{"compound": "hydroxylated α-cristobalite SiO2(101) (single silanols, 4.9 OH/nm²)", "system": "band of the bend of OH bonded to Si (mixed with the Si-O stretch of OH bonded to Si; motion of the slab's own bonds; 2 modes per cell) at the reacting site before the step O-H* + SiMe3(NMe2) → O-SiMe3* + HNMe2, 1.6 nm² per periodic cell", "method": "rev-vdW-DF2", "remark": "such values missed their lab check in r2SCAN+rVV10", "harmonic wavenumber (intensity-weighted mean) [cm-1]": 976}